Calculated properties

* HfTiSiN₄ [P4₁22, No. 91]: r2SCAN magnetic moment 0.00 μ_B/atom
* Na₂Si₆O₁₃ [Aea2, No. 41]: r2SCAN magnetic moment 0.00 μ_B/atom
* CsSc₁₃Ti₆Se₁₀S₂₂ [P2/m, No. 10]: PBEsol magnetic moment 0.00 μ_B/atom
* Co₂Pt₃Cd [P4/mmm, No. 123]: r2SCAN (remark: the magnetic order is undecided) magnetic moment 0.00 μ_B/atom